Computed values

hybrid DFT (HSE06) predicts that Zr on Al's site next to interstitial H in α-Al2O3 in R-3c (charge +1, spin 1/2, about C1 symmetry, nucleus: O with 1 H at 1.59 Å and 4 Al at 1.90 to 2.04 Å, 1.59 Å from the atom with the most spin) (remark: this charge is never the stable one) has a principal ¹⁷O hyperfine value (smallest in size) of -64.1 MHz, a principal ¹⁷O hyperfine value (middle in size) of -64.3 MHz, a principal ¹⁷O hyperfine value (largest in size) of -145 MHz and a core-polarization part of the isotropic ¹⁷O hyperfine coupling of 21.5 MHz. rev-vdW-DF2 predicts that an ordered monolayer of the carboxylic acid C11H5F17O2 (R-COOH → RCOO* + H*, R = 1H,1H,2H,2H-perfluorodecyl, H* on a surface anion) on bare TiO₂(110) in the rutile structure (grafting density 2.61 molecules/nm², 1 per simulation cell) (remark: sensitive to the slab's thickness) has a number of gauche bonds in the tails of 0 per cell, a mean number of bonds to the surface of 2 per molecule and a mean bond length from the molecule's O to the surface's Ti of 2.08 Å. DFT (r2SCAN) predicts that F-43m ZnSe containing 6.9×10²⁰ cm⁻³ of As_Se defects (3.12% of Se sites) (neutral dopants arranged periodically, cell fixed to the undoped r2SCAN cell) (remark: the same calculation in HSE06 missed its lab check) has a change from spin-orbit coupling in the optical effective mass (undoped host with as many holes in rigid bands) of 22 %. harmonic transition-state theory on optB88-vdW//rev-vdW-DF2 predicts that the CH₃CH₂OH* → CH₂CH₂OH* + H* step on ruthenium(0001) carrying 3.1 preadsorbed N,N'-dimethylacetamidinate (Me-amd) ligands per nm² (1.59 nm² cell, Me-amd: N,N'-dimethylacetamidinate) (remark: the same calculation in rev-vdW-DF2 missed its lab check on clean surfaces' barriers) has a log10 of the forward rate constant in s⁻¹ (200 °C) of 0.5, a log10 of the forward rate constant in s⁻¹ (300 °C) of 2.4, a log10 of the forward rate constant in s⁻¹ (400 °C) of 3.8, a log10 of the backward rate constant in s⁻¹ (300 °C, per site at unit coverages) of 8.3 and a log10 of the reaction probability per collision from the gas (300 °C, if the layer doesn't block it) of -9.5. ωB97M-V with measured sublimation enthalpies predicts that the reaction Cu(hfac)(cod)(g) + 11/4 O2(g) → Cu(s) + cod(g) + 5/4 CF4(g) + 15/4 CO2(g) + HF(g) (cod: 1,5-cyclooctadiene, hfac: hexafluoroacetylacetonate) (remark: this method missed its lab check) has a reaction enthalpy at 298 K of -13.13 eV. hybrid DFT (HSE06) predicts that hafnium-site strontium paired with an oxygen vacancy in ordered Hf₀.₅Zr₀.₅O₂ in No. 7 (polar orthorhombic phase, Hf and Zr in alternate (001) planes, charge +1, spin 1/2, on the O site with 2 Hf and 1 Zr at a mean 2.11 Å, about C1 symmetry, nucleus: O with 2 Hf at 2.11 to 2.18 Å, 1 O at 2.20 Å and 1 Zr at 2.21 Å, 2.2 Å from the atom with the most spin) (remark: this charge is never the stable one) has a principal ¹⁷O hyperfine value (smallest in size) of 13.7 MHz, a principal ¹⁷O hyperfine value (middle in size) of 14.4 MHz, a principal ¹⁷O hyperfine value (largest in size) of -218 MHz and a core-polarization part of the isotropic ¹⁷O hyperfine coupling of 66.3 MHz. r²SCAN ΔSCF predicts that zirconium-site magnesium paired with zirconium-site titanium in monoclinic zirconium oxide (charge 0, atom: Mg with 7 O at 2.02 to 2.38 Å, part of the defect) (remark: such values missed their lab check, which had only other elements; the frozen core may make Mg's shifts 10 to 20% too large) has a core-level Mg 2p binding-energy shift (relative to Mg on Zr's site at charge -2) of 0.65 eV, an initial-state part of the Mg 2p shift (relative to Mg on Zr's site at charge -2) of 0.64 eV and a final-state (screening) part of the Mg 2p shift (relative to Mg on Zr's site at charge -2) of 0.01 eV. r²SCAN+rVV10 predicts that near-interface V_O, amorphous Al₂O₃ on 1L WSe₂ (within amorphous Al₂O₃ at 3.8 Å from interface 2, bonded neighbors of site: 3 Al, EF − EV(monolayer WSe₂) = 0, vs. molecular O₂) (remark: one site in one model; not converged with the cell's size; a lower structure may be missing; not checked against measurements) has a formation energy (charge +2) of 3.40 eV. r²SCAN+rVV10//rev-vdW-DF2 gives Cl transfer to the surface (NiCl₂* → NiCl* + Cl*) on the Si-terminated NiSi₂(111) slab with a preadsorbed H layer of 7.8 atoms nm⁻² (supercell area of 1.15 nm²) (remark: this method puts whole depositions too far uphill; the layer rearranges into a higher form than its reference, and a lower one may exist; it may split as it lands; an adsorbed state may be short-lived) a reaction energy (each species adsorbed separately) of -0.52 eV. DFT (r2SCAN) predicts that Pd solute at the Σ5(210)[001] STGB in fcc Rh (solute on the Rh site 2.8 Å away from the interface plane, boundary area of 0.81 nm² per solute atom) (remark: this method missed its lab check) has a segregation energy from a substitutional site in bulk Rh (negative if bound) of -0.02 eV. r²SCAN+rVV10 predicts that AlN in the flat-layer P6_3/mmc-type hexagonal structure (planarity imposed), with Li on 12.5% and Ta on 12.5% of cation sites (fully relaxed, single Al₃₆Li₆Ta₆N₄₈ SQS) has an effective coordination number of Al of 4.3, a mean bond length of Al of 1.935 Å, an effective coordination number of Ta of 4.5, a mean bond length of Ta of 1.986 Å, an effective coordination number of Li of 4.7 and a mean bond length of Li of 2.090 Å. HSE06 ΔSCF on r²SCAN+rVV10 geometries predicts that a Hf atom (bonded to 4 Cl, and to 2 O of the surface) of intact adsorbed HfCl4 on α-cristobalite SiO₂(101) with a surface OCH₃ density of 4.9 nm⁻² (adsorbate coverage of 0.61 per nm²) (remark: not checked against measurements; less sure for a transition metal in a compound) has a core-level Hf 4f7/2 binding-energy shift (relative to Hf bonded to 4 Cl in gaseous HfCl4) of -2.24 eV.